Calculated properties

B8C4Se3S (C2) by DD-r2SCANH -> energy at which optical absorption first reaches 10 per micrometre 4.831 eV, reflectance (589 nm) 22.82 %, optical constant n at 589 nm 2.829, extinction coefficient at 589 nm 0.002, optical constant n at 193 nm 4.532, extinction coefficient at 193 nm 1.422
SiSbTe2S (P1) by rev-vdW-DF2 -> energy at which optical absorption first reaches 10 per micrometre 1.380 eV, reflectance (589 nm) 50.28 %, optical constant n at 589 nm 4.712, extinction coefficient at 589 nm 2.299, optical constant n at 193 nm 1.336, extinction coefficient at 193 nm 2.071
Mg2AgGaSe3S (Cm) by TASK -> energy at which optical absorption first reaches 10 per micrometre 3.781 eV, reflectance (589 nm) 14.06 %, optical constant n at 589 nm 2.200, extinction coefficient at 589 nm 0.000, optical constant n at 193 nm 2.329, extinction coefficient at 193 nm 0.824
Zr4CuAu3In4 (P-43m) by HSE06 hybrid DFT -> energy at which optical absorption first reaches 10 per micrometre 1.018 eV, reflectance (589 nm) 52.48 %, optical constant n at 589 nm 4.709, extinction coefficient at 589 nm 2.655, optical constant n at 193 nm 1.550, extinction coefficient at 193 nm 2.301
ScInW$_{2}$O$_{8}$ (P$\bar{3}$m1) by N12 -> energy at which optical absorption first reaches 10 per micrometre 4.315 eV, reflectance (589 nm) 12.32 %, optical constant n at 589 nm 2.081, extinction coefficient at 589 nm 0.000, optical constant n at 193 nm 1.741, extinction coefficient at 193 nm 1.449
IrBiSe (P2$_{1}$3) by HSE06 hybrid DFT -> energy at which optical absorption first reaches 10 per micrometre 1.881 eV, reflectance (589 nm) 47.53 %, optical constant n at 589 nm 5.279, extinction coefficient at 589 nm 0.906, optical constant n at 193 nm 1.936, extinction coefficient at 193 nm 2.445
ZnIn$_{2}$GeN$_{4}$ (Fmm2) by TPSSh -> energy at which optical absorption first reaches 10 per micrometre 2.813 eV, reflectance (589 nm) 18.66 %, optical constant n at 589 nm 2.452, extinction coefficient at 589 nm 0.378, optical constant n at 193 nm 2.417, extinction coefficient at 193 nm 1.240
Mg3Cd2BeS3Te3 (Cm) by r2SCAN50 -> energy at which optical absorption first reaches 10 per micrometre 5.897 eV, reflectance (589 nm) 12.20 %, optical constant n at 589 nm 2.074, extinction coefficient at 589 nm 0.000, optical constant n at 193 nm 2.938, extinction coefficient at 193 nm 0.310
AgBS$_{2}$ (R3c), K$_{Ag}$ defect, 1 in 6 by DFT (PBEsol) -> energy at which optical absorption first reaches 10 per micrometre 2.212 eV, reflectance (589 nm) 26.23 %, optical constant n at 589 nm 3.067, extinction coefficient at 589 nm 0.299, optical constant n at 193 nm 2.132, extinction coefficient at 193 nm 1.262
K$_{4}$Li$_{3}$AgTi$_{2}$S$_{8}$ (P1) by HSE06 hybrid DFT -> energy at which optical absorption first reaches 10 per micrometre 3.181 eV, reflectance (589 nm) 14.77 %, optical constant n at 589 nm 2.248, extinction coefficient at 589 nm 0.029, optical constant n at 193 nm 1.823, extinction coefficient at 193 nm 1.060
stannite Cu$_{2}$CdSnS$_{4}$ by r2SCAN meta-GGA -> energy at which optical absorption first reaches 10 per micrometre 1.581 eV, reflectance (589 nm) 23.33 %, optical constant n at 589 nm 2.596, extinction coefficient at 589 nm 0.782, optical constant n at 193 nm 2.197, extinction coefficient at 193 nm 1.841
Bi$_{3}$Sb$_{5}$O$_{4}$S$_{8}$ (Imm2) by HSE12 -> energy at which optical absorption first reaches 10 per micrometre 1.383 eV, reflectance (589 nm) 49.08 %, optical constant n at 589 nm 4.689, extinction coefficient at 589 nm 2.114, optical constant n at 193 nm 1.767, extinction coefficient at 193 nm 2.534
Sr$_{2}$SnPbH$_{12}$ (R$\bar{3}$) by r2SCAN meta-GGA -> energy at which optical absorption first reaches 10 per micrometre 2.436 eV, reflectance (589 nm) 23.26 %, optical constant n at 589 nm 2.845, extinction coefficient at 193 nm 1.690
Ge$_{2}$Mg$_{2}$SeS$_{2}$Te (Cm) by B3LYP -> energy at which optical absorption first reaches 10 per micrometre 2.508 eV, reflectance (589 nm) 34.91 %, optical constant n at 589 nm 3.885, extinction coefficient at 589 nm 0.095, optical constant n at 193 nm 1.874, extinction coefficient at 193 nm 2.058
HgZn$_{4}$STe$_{4}$ (F222) by r2SCAN meta-GGA -> energy at which optical absorption first reaches 10 per micrometre 1.993 eV, reflectance (589 nm) 28.72 %, optical constant n at 589 nm 3.198, extinction coefficient at 589 nm 0.569, optical constant n at 193 nm 1.857, extinction coefficient at 193 nm 2.284
CaPbMoO5 (Imm2) by HSE06 hybrid DFT -> energy at which optical absorption first reaches 10 per micrometre 3.732 eV, reflectance (589 nm) 13.18 %, optical constant n at 589 nm 2.140, extinction coefficient at 589 nm 0.000, optical constant n at 193 nm 2.230, extinction coefficient at 193 nm 1.216